Calculated properties

crystal	space group	case	theory	remark	result
Al₀.₈₃Sc₀.₁₇N in the NaCl (B1) structure containing 4.17% indium on the metal sites	-	zero stress, one Al₃₈Sc₈In₂N₄₈ special quasirandom structure (SQS)	HSE06 on r2SCAN+rVV10 geometries	the same calculation in r2SCAN+rVV10 missed its lab check	relative energy (wurtzite phase = 0) 255.5 meV per formula unit
AlPt	P2₁3, No. 198	freestanding 1.13-nm-thick (111)-oriented thin film, Pt-terminated upper face with the next Al layer 0.87 Å below the cut, dissimilar lower face, 16 atomic layers, I ∥ [12̄1] at 300 K	PBEsol on rescaled r2SCAN geometries	not checked against measurements	ballistic Landauer conductance per unit width at μ − E_F = -0.2 eV 3.51 G₀/nm; ballistic Landauer conductance per unit width at μ − E_F = -0.1 eV 3.31 G₀/nm; ballistic Landauer conductance per unit width at μ − E_F = +0.1 eV 3.78 G₀/nm; ballistic Landauer conductance per unit width at μ − E_F = +0.2 eV 3.19 G₀/nm
V_O–2H complex near the interface of a-Al₂O₃ on a-InGaZnO₄	-	z = 2.0 Å into amorphous Al₂O₃, with z = 0 at interface 1	HISS	one site in one model; a lower structure may be missing; the passivant doesn't stay bonded at the defect; includes a wider rearrangement of the stack; an unsure charge correction; its depth differs with its charge; not checked against measurements	E_b relative to 2 free H atoms (positive if bound), E_F at the VBM of a-InGaZnO₄ 11.43 eV; energy released on binding 2 free H atoms, for E_F at mid-gap of amorphous InGaZnO₄ 7.88 eV
fluorine adatom on unpassivated Si(100) with dimers buckled in a p(2×2) pattern	-	0.85 adsorbates per nm²	RPBE-D3//r2SCAN+rVV10	the same calculation in r2SCAN+rVV10 missed its lab check	E_ad (negative values indicate attraction to the surface) -5.25 eV; adsorption energy referenced to half a gas-phase F₂ molecule -4.27 eV